First-principles data

A surface Ru atom (bonded to 9 Ru, and to Cl of the adsorbate; 1.2 Å below the adsorbate-free surface's top heavy atom; one of 2 alike) beside intact adsorbed HfCp2Cl2 on Ru(0001), with a quarter layer of O in hcp hollows (2×2) (coverage 0.99 per nm²) was studied in r²SCAN ΔSCF on r²SCAN+rVV10 geometries (remark: its lab check passed, but had no case like this), where its binding energy of the Ru 3d5/2 photoemission line (zero at the Fermi level, calibrated using one measured line) equals 279.66 eV, its ruthenium 3d5/2 core-electron binding energy shift (ΔCEBE) from the same level in the substrate equals -0.33 eV, its ΔBE_initial(Ru 3d5/2) vs. substrate peak equals -0.30 eV and its final-state component of the Ru 3d5/2 CLS (referenced to the substrate line) equals -0.03 eV.